| Crystal | System | Theory | Remark | Thermochemical threshold at 0 K [eV] |
|---|---|---|---|---|
| gas-phase DEA of the acetamidinate compound Mn(OH)(Me-amd) to Mn(OH)⁻ plus the neutral N,N'-dimethylacetamidinate radical | Me-amd: N,N'-dimethylacetamidinato | ωB97M-V//ωB97X-D3(BJ) | not checked against measurements | 2.79 |
| gas-phase dissociative electron attachment e⁻ + MoCl4(NCMe) → MoCl3(NCMe)⁻ (rearranged) + Cl | NCMe: acetonitrile | PBE0-D3(BJ)//ωB97X-D3(BJ) | not checked against measurements | 0.89 |
| gas-phase dissociative ionization e⁻ + FeCpH(CO) → FeCp(CO) + H⁺ + 2 e⁻ | - | CCSD(T)//ωB97X-D3(BJ) | not checked against measurements; some of this molecule's thresholds have a large triples correction | 15.97 |
| gas-phase dissociative ionization e⁻ + YCl2(OtBu) → YCl2 + OtBu⁺ (rearranged) + 2 e⁻ | - | B2GP-PLYP-D3(BJ)//ωB97X-D3(BJ) | not checked against measurements | 11.02 |
| gas-phase dissociative electron attachment e⁻ + BMe3(SMe2) → BMe2(SMe2) + CH3⁻ | - | r2SCAN-D4//ωB97X-D3(BJ) | not checked against measurements | 3.48 |
| gas-phase ion-pair formation e⁻ + Se(NH2)(NEt2) → Se(NH2)⁻ + NEt2⁺ (rearranged) + e⁻ | - | B2GP-PLYP-D3(BJ)//ωB97X-D3(BJ) | not checked against measurements | 5.69 |
| gas-phase dissociative ionization e⁻ + Zr(OMe)3(OSiMe3) → Zr(OMe)2(OSiMe3) + OCH3⁺ (rearranged) + 2 e⁻ | - | r2SCAN-D4//ωB97X-D3(BJ) | not checked against measurements | 12.09 |
| gas-phase dissociative ionization e⁻ + V(NtBu)I3 → V(NtBu)I2⁺ + I + 2 e⁻ | - | PBE0-D3(BJ)//ωB97X-D3(BJ) | not checked against measurements; includes a large, rough spin-orbit shift | 10.33 |
| gas-phase dissociative ionization e⁻ + PtHMe(cod) → PtHMe⁺ + cod + 2 e⁻ | cod: 1,5-cyclooctadiene | ωB97M-V//ωB97X-D3(BJ) | not checked against measurements | 11.22 |
| gas-phase dissociative electron attachment e⁻ + TaCl3(OiPr)2 → TaCl3(OiPr)⁻ + OiPr | - | PBE0-D3(BJ)//ωB97X-D3(BJ) | not checked against measurements | 2.86 |
| gas-phase dissociative electron attachment e⁻ + CoCp(C2Me2) → Co(C2Me2)⁻ + Cp | C2Me2: 2-butyne | PBE0-D3(BJ)//ωB97X-D3(BJ) | not checked against measurements; a ground state's spin is unsure | 3.43 |
| gas-phase dissociative electron attachment e⁻ + Te(NH2)(NEt2) → Te(NEt2) + NH2⁻ | - | ωB97M-V//ωB97X-D3(BJ) | not checked against measurements | 1.52 |
| dissociative ionization of gaseous Cr(CO)$_{5}$(N$_{2}$) to Cr(CO)$_{4}$(N$_{2}$)⁺ + CO + 2e⁻ by electron impact | - | PBE0-D3(BJ)//ωB97X-D3(BJ) | the double hybrid and the other functionals disagree; a ground state's spin is unsure | 9.25 |
| the gas-phase ion-pair formation e⁻ + SeMe(tBu) → SeMe⁻ + tBu⁺ + e⁻ | - | r2SCAN-D4//ωB97X-D3(BJ) | not checked against measurements | 7.33 |
| gas-phase dissociative ionization e⁻ + ScCl2(NMe2) → ScCl2⁺ + NMe2 + 2 e⁻ | - | r2SCAN-D4//ωB97X-D3(BJ) | not checked against measurements | 10.76 |
| gas-phase dissociative electron attachment e⁻ + BMe2(dmae) → BMe(dmae) + CH3⁻ | dmae: 2-dimethylaminoethoxo | CCSD(T)//ωB97X-D3(BJ) | not checked against measurements | 4.06 |
| Fe(CO)$_{2}$(PF$_{3}$)⁻ + CO⁺ ion-pair channel of gas-phase Fe(CO)$_{3}$(PF$_{3}$) under electron impact | - | ωB97M-V//ωB97X-D3(BJ) | not checked against measurements; the double hybrid and the other functionals disagree; a ground state's spin is unsure | 13.96 |
| gas-phase dissociative ionization e⁻ + V(NtBu)Cl3 → V(NtBu)Cl2 + Cl⁺ + 2 e⁻ | - | PBE0-D3(BJ)//ωB97X-D3(BJ) | not checked against measurements; the double hybrid and the other functionals disagree | 16.41 |
| gas-phase dissociative electron attachment e⁻ + ScEt2(NH2) → ScEt2 + NH2⁻ | - | CCSD(T)//ωB97X-D3(BJ) | not checked against measurements | 3.87 |
| gas-phase dissociative electron attachment e⁻ + GaH(NMe2)2 → GaH(NMe2) + NMe2⁻ | - | CCSD(T)//ωB97X-D3(BJ) | not checked against measurements | 2.81 |
| the gas-phase dissociative electron attachment e⁻ + Mn(NH2)(CO)3 → Mn(CO)3⁻ + NH2 | - | CCSD(T)//ωB97X-D3(BJ) | not checked against measurements; some of this molecule's thresholds have a large triples correction; a ground state's spin is unsure | 2.51 |
| gas-phase dissociative ionization e⁻ + Hf(vinyl)(NMe2)3 → Hf(NMe2)3 + C2H3⁺ + 2 e⁻ | - | B2GP-PLYP-D3(BJ)//ωB97X-D3(BJ) | not checked against measurements | 12.52 |
| the gas-phase ion-pair formation e⁻ + GeCl2(NMe2) → GeCl2⁻ + NMe2⁺ (rearranged) + e⁻ | - | CCSD(T)//ωB97X-D3(BJ) | not checked against measurements | 5.59 |
| gas-phase dissociative ionization e⁻ + Si(CH2SiMe3)Cl3 → Si(CH2SiMe3)Cl2⁺ + Cl + 2 e⁻ | - | CCSD(T)//ωB97X-D3(BJ) | not checked against measurements | 11.50 |